## Cs2Sn2Br3Cl2I (Amm2)
SevenNet-l3i5 (machine-learned potential) results
remark: doubtful: the cell and its end members may not have kept one structure
mixing energy relative to Cs₂Sn₂Cl₅I and Cs₂Sn₂Br₅I in the Amm2 structure: 2.523 meV per atom